Calculated properties

We ran HISS on a Siᵢ center in beta-silicon nitride (net magnetization 1 μB (q = +1), 0 μB (q = 0)) (remark: the spin is unsure; this method missed its lab check) and found that its trap level Et − Ev (+/0) is 4.15 eV and its trap depth Ec − Et (+/0) is 2.48 eV. When an Asᵢ center in B-tantalum(V) oxide (space group C2/c) is calculated with HSE (remark: a lower state may be missing; a less sure level; the host's gap is unsure; this method missed its lab check), the trap level Et − Ev (3+/-) is 3.72 eV and the trap depth Ec − Et (3+/-) is 1.04 eV. We ran HSE on F adatom on freestanding monolayer 1T-HfS₂ (remark: the same atoms are lower as another defect; such values missed their lab check) and found that its trap level Et − Ev (+/-) is 0.43 eV, its trap depth Ec − Et (+/-) is 1.75 eV and its vacuum-aligned ε(+1/-1) is -6.62 eV. When Er on Zn's site in Zn2SnO4 (space group P4122) (on the 4c site with 4 O neighbours at a mean 1.99 Å) is calculated with r2SCAN with HSE06 band edges + a hydrogenic model with r2SCAN's band mass (remark: the host's gap may be too narrow; this method missed its lab check; 4f levels left out), the trap level Et − Ev (+/0) is 3.24 eV and the trap depth Ec − Et (+/0) is 0.03 eV. We ran r²SCAN on N on O's site in amorphous In-Ga oxide (In:Ga = 3:1) (at an O site originally bonded to In at 2.06 Å, In at 2.07 Å, In at 2.10 Å) (remark: a learned potential made the glass; not checked against measurements, and a related check on crystals missed; one site in one model; in a larger cell the conduction band may take its electrons) and found that its trap level Et − Ev (+/-) is 1.30 eV. We ran DD-RSH-CAM on a W_Ga center in zinc-blende gallium(III) arsenide (space group F4̄3m) (remark: spin-orbit coupling matters here, and is left out; less sure for a partly filled d or f shell) and found that its trap level Et − Ev (+/0) is 0.90 eV, its trap depth Ec − Et (+/0) is 0.67 eV, its trap level Et − Ev (0/-) is 1.40 eV and its trap depth Ec − Et (0/-) is 0.18 eV. We ran dielectric-dependent range-separated hybrid r2SCAN on N on S's site in free-standing monolayer 1T-PtS2 (remark: such values missed their lab check) and found that its trap level Et − Ev (+/0) is 0.19 eV, its trap depth Ec − Et (+/0) is 2.97 eV, its vacuum-aligned ε(+1/0) is -7.08 eV, its trap level Et − Ev (0/-) is 2.45 eV, its trap depth Ec − Et (0/-) is 0.71 eV and its vacuum-aligned ε(0/-1) is -4.82 eV. When a Nb_Si center in quartz (silicon dioxide) (space group P3₂21) (most stable geometry for each charge state) is calculated with r²SCAN (remark: not checked against measurements), the trap level Et − Ev (0/-) is 5.90 eV, the pressure derivative of the (0/-1) level position above the valence-band maximum is 28 meV/GPa and the pressure derivative of the (0/-1) level depth below the conduction-band minimum is 65 meV/GPa. We ran HSE on the (V_Si–V_Si) defect complex in 4H-silicon carbide (space group P6₃mc) (kk configuration on Si sites, total magnetic moment 3 μ_B for q = -1 and 4 μ_B for q = -2) (remark: the same atoms are lower as another defect; the spin is unsure; the pair isn't bound at some charges) and found that its trap level Et − Ev (-/2-) is 1.77 eV and its trap depth Ec − Et (-/2-) is 1.37 eV. We ran r2SCAN+rVV10 with HSE06 band edges on Ge on S's site in wurtzite CdS (space group P63mc) and found that its trap level Et − Ev (0/-) is 1.64 eV and its trap depth Ec − Et (0/-) is 0.59 eV. When the O adatom on free-standing monolayer SnSe (puckered) is calculated with dielectric-dependent range-separated hybrid r2SCAN (remark: the same atoms are lower as another defect; a charge between them is left out, and may be lower; an unsure charge correction; such values missed their lab check), the trap level Et − Ev (2+/0) is 0.12 eV, the trap depth Ec − Et (2+/0) is 2.07 eV and the vacuum-aligned ε(+2/0) is -4.96 eV. We ran r²SCAN on the (N_O–N_O) defect complex in IGZO (space group P2/m) (cation-ordered structure, lowest-energy configuration for each charge state) (remark: the spin is unsure; its two charges lie on unlike sites or axes; not checked against measurements) and found that its trap level Et − Ev (2+/+) is 1.02 eV, its pressure derivative of the (+2/+1) level position above the valence-band maximum is -54 meV/GPa and its pressure derivative of the (+2/+1) level depth below the conduction-band minimum is 74 meV/GPa.